Computed values

Compound  Space group  System  Method  Remark  Result
intermetallic PdNi2In  P4/mmm  biaxial ε∥ = +2%, (001) plane  DFT-r2SCAN  -  V/N 14 Å3/atom
intermetallic RhSn4  P3121  -  DFT-r2SCAN  -  D(E) averaged from about 0.4 eV below to about 0.4 eV above EF 0.285 states/eV per atom
La4SeS4  C2/m  -  PET-MAD-S 1.6 (machine-learned potential)  -  lowest ω_opt(Γ) (< 0 if imaginary) 66.69 cm⁻¹
barium mercury arsenide (Ba2HgAs2)  Cmc21  -  MS1  doubtful: it includes the strain energy of another functional's geometry  formation enthalpy -1.0 eV per atom
copper cobalt tin sulfide (Cu4CoSn2S7)  C2  -  ωB97X  not the ground state  theoretical energy band gap 5.7 eV
potassium thallium indium chloride (K4TlInCl6)  C2/m  biaxial ε∥ = +0.5%, (010) plane  DFT-PBEsol  -  V/N 31 Å3/atom
intermetallic OsRhPtNi  Pmmm  -  DFT-r2SCAN  -  V/N 13 Å3/atom
Cs2Hg2Br2I3Cl  Pm  ε_[001] = -0.8%, uniaxial  evGW0@r2SCAN  -  theoretical energy band gap 4.2 eV
Ba2Pt2Pd2Sb3  I-4m2  -  PET-OMat-S (machine-learned potential)  -  formation enthalpy -0.7 eV per atom
gadolinium cobalt germanide (GdCoGe3)  Pmn21  -  LDA+U  -  D(E) averaged from about 0.2 eV below to about 0.2 eV above EF 0.330 states/eV per atom; spin polarisation of the electronic states near the Fermi level -10.17 %; highest spin magnetic moment among all atomic sites 6.910 Bohr magnetons
magnesium lead phosphide (MgPbP2)  I-42d  ε_[001] = +1.6%, uniaxial  GAM  -  V/N 27 Å3/atom
intermetallic CoIn4Cu5  P3m1  -  LAK  doubtful: it includes the strain energy of another functional's geometry  formation enthalpy 0.3 eV per atom